With r²SCAN + SOC, we obtain for BiTlNa2Cl6 (R3) a r²SCAN energy gap with spin-orbit interaction of 2.87 eV.
Calculations on NpPb2O5 (Immm) with r²SCAN+U yield an average Pb Bader charge of 1.43 e, an average Np Bader charge of 2.81 e and an average O Bader charge of -1.13 e.